First-principles data

Task: estimate the r2SCAN meta-GGA result for Co4 In1 Y1 (space group F-43m).
Answer: reflectivity (450 nm) 52 %, reflectivity (550 nm) 58 %, reflectivity (633 nm) 53 % and reflectivity (650 nm) 52 %

Task: estimate the r2SCAN meta-GGA result for Ag1 Al2 Ba1 (space group Cmcm).
Answer: reflectivity (450 nm) 48 %, reflectivity (550 nm) 46 %, reflectivity (633 nm) 50 % and reflectivity (650 nm) 50 %

Task: estimate the r2SCAN meta-GGA result for Ag1 Ni1 Sc3 (space group Fmmm).
Answer: reflectivity (450 nm) 43 %, reflectivity (550 nm) 43 %, reflectivity (633 nm) 54 % and reflectivity (650 nm) 55 %

Task: estimate the r2SCAN meta-GGA result for ordered Hf0.25Zr0.75W2 (space group R3m).
Answer: reflectivity (450 nm) 61 %, reflectivity (550 nm) 59 %, reflectivity (633 nm) 58 % and reflectivity (650 nm) 58 %

Q: What does r2SCAN meta-GGA give for Cu2 Li1 P2 Y1 (space group P-3m1)?
A: The reflectivity (450 nm) is 42 %, the reflectivity (550 nm) is 41 %, the reflectivity (633 nm) is 44 % and the reflectivity (650 nm) is 45 %.

Q: What does r2SCAN meta-GGA give for Au1 La2 Si3 Zn4 (space group P-4m2)?
A: The reflectivity (450 nm) is 55 %, the reflectivity (550 nm) is 54 %, the reflectivity (633 nm) is 54 % and the reflectivity (650 nm) is 54 %.

Task: estimate the r2SCAN meta-GGA result for Pd1 S2 (space group Pnnm).
Answer: reflectivity (450 nm) 35 %, reflectivity (550 nm) 30 %, reflectivity (633 nm) 38 % and reflectivity (650 nm) 40 %

Q: What does r2SCAN meta-GGA give for LaCuSiN (space group P4/nmm)?
A: The reflectivity (450 nm) is 30 %, the reflectivity (550 nm) is 35 %, the reflectivity (633 nm) is 42 % and the reflectivity (650 nm) is 42 %.

Task: estimate the r2SCAN meta-GGA result for B1 Co3 Zr1 (space group Pm-3m).
Answer: reflectivity (450 nm) 54 %, reflectivity (550 nm) 55 %, reflectivity (633 nm) 49 % and reflectivity (650 nm) 49 %

Q: What does r2SCAN meta-GGA give for Au1 Cu2 Zn2 (space group P4/mbm)?
A: The reflectivity (450 nm) is 66 %, the reflectivity (550 nm) is 63 %, the reflectivity (633 nm) is 60 % and the reflectivity (650 nm) is 61 %.

Task: estimate the r2SCAN meta-GGA result for Mo3 Nb3 Ta2 (space group Immm).
Answer: reflectivity (450 nm) 57 %, reflectivity (550 nm) 58 %, reflectivity (633 nm) 61 % and reflectivity (650 nm) 61 %

Q: What does r2SCAN meta-GGA give for Ag1 O3 Pt1 (space group R-3)?
A: The reflectivity (450 nm) is 29 %, the reflectivity (550 nm) is 20 %, the reflectivity (633 nm) is 14 % and the reflectivity (650 nm) is 14 %.

Q: What does r2SCAN meta-GGA give for Ir6 Nb7 (space group R-3m)?
A: The reflectivity (450 nm) is 58 %, the reflectivity (550 nm) is 59 %, the reflectivity (633 nm) is 63 % and the reflectivity (650 nm) is 62 %.

Q: What does r2SCAN meta-GGA give for Au1 Mg2 Pt9 (space group P4/mmm)?
A: The reflectivity (450 nm) is 63 %, the reflectivity (550 nm) is 65 %, the reflectivity (633 nm) is 71 % and the reflectivity (650 nm) is 71 %.

Task: estimate the r2SCAN meta-GGA result for Ag1 Ni4 Zn5 (space group P4/mmm).
Answer: reflectivity (450 nm) 41 %, reflectivity (550 nm) 55 %, reflectivity (633 nm) 64 % and reflectivity (650 nm) 65 %

Task: estimate the r2SCAN+rVV10 result for Bi2 Ca1 Sn2 (space group R-3m).
Answer: reflectivity (450 nm) 67 %, reflectivity (550 nm) 62 %, reflectivity (633 nm) 58 % and reflectivity (650 nm) 58 %

Task: estimate the r2SCAN meta-GGA result for PdAgSn2 (space group P-3m1).
Answer: reflectivity (450 nm) 72 %, reflectivity (550 nm) 72 %, reflectivity (633 nm) 77 % and reflectivity (650 nm) 77 %

Task: estimate the r2SCAN meta-GGA result for Ge6 Ni6 Sc1 (space group P6/mmm).
Answer: reflectivity (450 nm) 45 %, reflectivity (550 nm) 51 %, reflectivity (633 nm) 50 % and reflectivity (650 nm) 49 %

Q: What does r2SCAN meta-GGA give for Ga2 Mg5 Sn1 (space group I4/mcm)?
A: The reflectivity (450 nm) is 70 %, the reflectivity (550 nm) is 67 %, the reflectivity (633 nm) is 66 % and the reflectivity (650 nm) is 66 %.

Q: What does r2SCAN meta-GGA give for Ag2 Au4 Zn9 (space group P-3m1)?
A: The reflectivity (450 nm) is 71 %, the reflectivity (550 nm) is 70 %, the reflectivity (633 nm) is 74 % and the reflectivity (650 nm) is 74 %.

Task: estimate the r2SCAN meta-GGA result for Au1 N2 Si1 Ti4 (space group P-6m2).
Answer: reflectivity (450 nm) 53 %, reflectivity (550 nm) 55 %, reflectivity (633 nm) 51 % and reflectivity (650 nm) 53 %

Q: What does r2SCAN meta-GGA give for C1 Hf1 Te1 Zr1 (space group P-6m2)?
A: The reflectivity (450 nm) is 35 %, the reflectivity (550 nm) is 42 %, the reflectivity (633 nm) is 50 % and the reflectivity (650 nm) is 51 %.

Task: estimate the r2SCAN meta-GGA result for B1 Pd3 Pt1 (space group Imma).
Answer: reflectivity (450 nm) 51 %, reflectivity (550 nm) 59 %, reflectivity (633 nm) 63 % and reflectivity (650 nm) 64 %

Q: What does r2SCAN meta-GGA give for Co1 Zn4 (space group I4/mmm)?
A: The reflectivity (450 nm) is 63 %, the reflectivity (550 nm) is 60 %, the reflectivity (633 nm) is 60 % and the reflectivity (650 nm) is 61 %.

Task: estimate the r2SCAN meta-GGA result for Hf2 Mn1 Si2 (space group P4/mbm).
Answer: reflectivity (450 nm) 45 %, reflectivity (550 nm) 46 %, reflectivity (633 nm) 51 % and reflectivity (650 nm) 51 %

Q: What does r2SCAN+rVV10 give for Ag1 Cl1 Te1 (space group C2/m)?
A: The reflectivity (450 nm) is 19 %, the reflectivity (550 nm) is 27 %, the reflectivity (633 nm) is 23 % and the reflectivity (650 nm) is 22 %.

Q: What does r2SCAN meta-GGA give for ScPdCu4 (space group F-43m)?
A: The reflectivity (450 nm) is 57 %, the reflectivity (550 nm) is 52 %, the reflectivity (633 nm) is 56 % and the reflectivity (650 nm) is 56 %.

Task: estimate the r2SCAN meta-GGA result for Sn2 Sr1 Zn3 (space group C2/m).
Answer: reflectivity (450 nm) 60 %, reflectivity (550 nm) 60 %, reflectivity (633 nm) 59 % and reflectivity (650 nm) 59 %

Q: What does r2SCAN meta-GGA give for Fe6CoIr (space group P4/mmm)?
A: The reflectivity (450 nm) is 51 %, the reflectivity (550 nm) is 57 %, the reflectivity (633 nm) is 59 % and the reflectivity (650 nm) is 59 %.

Q: What does r2SCAN meta-GGA give for La1 Sr7 (space group Fm-3m)?
A: The reflectivity (450 nm) is 61 %, the reflectivity (550 nm) is 63 %, the reflectivity (633 nm) is 60 % and the reflectivity (650 nm) is 59 %.

Q: What does r2SCAN+rVV10 give for In3 Se3 Te1 (space group R-3)?
A: The reflectivity (450 nm) is 34 %, the reflectivity (550 nm) is 31 %, the reflectivity (633 nm) is 28 % and the reflectivity (650 nm) is 28 %.

Task: estimate the r2SCAN meta-GGA result for Mn1 N1 Zn1 (space group R3m).
Answer: reflectivity (450 nm) 44 %, reflectivity (550 nm) 44 %, reflectivity (633 nm) 45 % and reflectivity (650 nm) 45 %